First-principles data

crystal, space group, case, functional, remark, computed band gap [eV]
Ga5InSe5S, Cm, -, HSE06+D3, -, 1.86
HMgOF, Pmn2_1, -, PBEsol+D3, -, 4.97
AlFeCu2O4(11-20) surface, P-3m1, 4.2 Å film, HSE, doubtful: the result may owe much to the strain of another method's geometry, 1.09
PdRb2F6(111) surface, Fm-3m, 9.9 Å film, GGA-PBEsol, -, 2.36